Q: What does r²SCAN give for Y2HfSi (space group I4/mmm, No. 139)?
A: The ΔHf is -0.46 eV per atom.

Task: estimate the r2SCAN+D4 result for Bi4As2Te3 (space group P-3m1, No. 164).
Answer: ΔHf -0.11 eV per atom

Task: estimate the r²SCAN result for MnPtSb (space group F-43m).
Answer: mass per unit volume 10.30 g cm⁻³, formation energy with respect to competing phases -40 meV atom⁻¹, atomization energy per atom 4.43 eV per atom and density of states at the Fermi energy 0.30 per eV per atom
In the lab, MnPtSb (F-43m) shows a density of 10.38 g/cm³ (C1b, slowly cooled from 850 C, ordered).

Task: estimate the r²SCAN result for Sm6Fe2Ga (space group Immm).
Answer: cell volume per atom 26.7 A^3/atom

Q: What does r2SCAN+rVV10 give for barium chloride (space group R-3m, No. 166)?
A: The modulus of rigidity is 6 GPa and the E-modulus is 16 GPa.

Task: estimate the r²SCAN result for ZnTi2Te4 (space group Cm, No. 8).
Answer: mass per unit volume 5.81 g cm⁻³, formation energy with respect to competing phases 95 meV atom⁻¹, atomization energy per atom 3.53 eV per atom and density of states at the Fermi energy 0.08 per eV per atom

Q: What does r2SCAN+rVV10 give for Fe4VSe5 (space group C222_1, No. 20)?
A: The mass per unit volume is 6.28 g cm⁻³, the formation energy with respect to competing phases is 105 meV atom⁻¹ and the atomization energy per atom is 4.24 eV per atom.

Q: What does r²SCAN give for Mn2CoAl3 (space group C2/m, No. 12)?
A: The modulus of rigidity is 80 GPa and the E-modulus is 196 GPa.

Task: estimate the r²SCAN result for Sc2B (space group P-6m2).
Answer: mass per unit volume 3.24 g cm⁻³, formation energy with respect to competing phases 15 meV atom⁻¹, atomization energy per atom 5.19 eV per atom and density of states at the Fermi energy 0.52 per eV per atom

Q: What does r2SCAN+rVV10 give for InAlSn3N4 (space group P3m1, No. 156)?
A: The cell volume per atom is 20.0 A^3/atom.

Task: estimate the HSE06 result for indium vanadate (space group I4_1/a, No. 88).
Answer: calculated direct gap Eg^dir 3.27 eV

Q: What does r²SCAN give for CuGe2N3 (space group Cmc2_1, No. 36)?
A: The ΔHf is -0.02 eV per atom.